Calculated properties

## clean NiAl(110) surface, C atom (bonded to 3 H and N; one of 3 alike) of intact adsorbed AlH3(NMe3), adsorbate coverage of 1.08 per nm²
PBEsol ΔSCF on r²SCAN+rVV10 geometries results
remark: its lab check passed, but had no case like this; the hole is probably overscreened in this small cell; a charge-transfer final state, so the main line may lie higher
C 1s binding energy (referenced to the Fermi level, calibrated to one measured line): 287.08 eV

## p(2×2)-O/Ir(111) (0.25 ML, fcc hollow), C atom (bonded to H, O and 2 C) of intact adsorbed iPrOH, adsorbate coverage of 0.98 per nm²
RPBE ΔSCF on r²SCAN+rVV10 geometries results
C 1s binding energy (referenced to the Fermi level, calibrated to one measured line): 286.13 eV